Calculated properties

Task: estimate the HSE06+D3(BJ)//r2SCAN+rVV10 result for a 6-atom Bi cluster on bare Ge(100), with buckled dimers (p(2×2)) (lowest form found, unreacted with the surface) (remark: the same calculation in r2SCAN+rVV10 missed its lab check).
Answer: binding energy per atom against free atoms (positive if bound) 3.20 eV and energy to split into adsorbed clusters of 4 and 2 atoms 0.26 eV

Q: What does rev-vdW-DF2 give for Nb_2 cluster on monolayer WS$_2$ (most stable configuration found, no reaction with the surface) (remark: the same calculation in r2SCAN+rVV10 missed its lab check; the program warned about an electronic state)?
A: The binding energy per atom against free atoms (positive if bound) is 3.79 eV.

Task: estimate the HSE06+D3(BJ)//r2SCAN+rVV10 result for a cluster of 6 Co atoms on the bare monoclinic WO$_3$(001) surface (most stable configuration found, no reaction with the surface) (remark: the same calculation in r2SCAN+rVV10 missed its lab check; may include a change of the surface itself; an atom lies within the surface; the program warned about an electronic state; the flat form isn't level).
Answer: binding energy per atom against free atoms (positive if bound) 2.52 eV and energy to split into adsorbed clusters of 4 and 2 atoms -0.67 eV

Task: estimate the PBEsol result for Nb4 cluster on Rh(111) (most stable configuration found, no reaction with the surface) (remark: the same calculation in r2SCAN+rVV10 missed its lab check; the program warned about an electronic state).
Answer: binding energy per atom against free atoms (positive if bound) 7.38 eV

Task: estimate the PBEsol result for a 2-atom Pt cluster on θ-TaN(0001), with a full layer of NH in the places of the next N (lowest form found, unreacted with the surface) (remark: the same calculation in r2SCAN+rVV10 missed its lab check; rests on an intact structure that is metastable against reacting with the surface; the program warned about an electronic state; an idealized termination).
Answer: binding energy per atom against free atoms (positive if bound) 3.24 eV

Task: estimate the HSE06+D3(BJ)//r2SCAN+rVV10 result for a cluster of 2 Mn atoms on Si(111) with each top Si atom bonded to one CH$_3$ (most stable configuration found, no reaction with the surface) (remark: the same calculation in r2SCAN+rVV10 missed its lab check; may include a change of the surface itself; an atom lies within the surface; another search's cluster is lower in this method; rests on an intact structure that is metastable against reacting with the surface).
Answer: binding energy per atom against free atoms (positive if bound) 0.10 eV

Q: What does r2SCAN+rVV10 give for Mn_3 cluster on the clean InP(110) surface (most stable configuration found, no reaction with the surface) (remark: this method missed its lab check; an atom lies within the surface; rests on an intact structure that is metastable against reacting with the surface)?
A: The binding energy per atom against free atoms (positive if bound) is 2.79 eV.

Q: What does PBEsol give for a 2-atom Sn cluster on monolayer MoTe2 (lowest form found, unreacted with the surface) (remark: the same calculation in r2SCAN+rVV10 missed its lab check; the program warned about an electronic state)?
A: The binding energy per atom against free atoms (positive if bound) is 2.17 eV.

Task: estimate the rev-vdW-DF2 result for Nb2 cluster adsorbed on clean alpha-Al$_2$O$_3$(0001) (most stable configuration found, no reaction with the surface) (remark: the same calculation in r2SCAN+rVV10 missed its lab check; the program warned about an electronic state).
Answer: binding energy per atom against free atoms (positive if bound) 4.33 eV